AgMg2InO4 in I-42m by GGA-PBEsol => mean electron effective mass 0.20 electron masses
monoclinic Ga2In3AlAs2P4 in #5 by r²SCAN => mean electron effective mass 0.10 electron masses